Computed values

| crystal | system | theory | remark | E(q = +1, R_eq of q = 0) − E(q = +1, R_eq of q = +1) [eV] | S (q = +1, from the q = 0 geometry) |
|---|---|---|---|---|---|
| baddeleyite-type hafnia | B-for-Hf substitution, net spin 2 μB at charge +1 and 1 μB at charge 0 | HSE06 | it has rearranged away from the named sites; the same atoms are lower as another defect; from an extrapolated curve; such values missed their lab check | 1.14 | 37 |